First-principles data

rhombohedral Cl1 H1 N1 Y1 [R-3m, #166] by r2SCAN+D4 -> compression modulus 32 GPa
trigonal La2 N1 Na1 S2 [P-3m1, #164] by r2SCAN -> compression modulus 61 GPa